Q: What does r2SCAN meta-GGA give for Al3GaP2Sb2 [Pm]?
A: The bulk modulus is 68 GPa.

Task: estimate the PET-OMat-S (machine-learned potential) result for Au5Ag4Zn4 [No. 87].
Answer: bulk modulus 104 GPa

Q: What does MACE-MPA-0 (machine-learned potential) give for LaCuCoP2 [No. 119] (remark: doubtful: it relaxed to a cell whose proportions differ from the given one's by over 8%)?
A: The bulk modulus is 102 GPa.

Task: estimate the PET-OMat-S (machine-learned potential) result for Ni8Cu3 [No. 12].
Answer: bulk modulus 190 GPa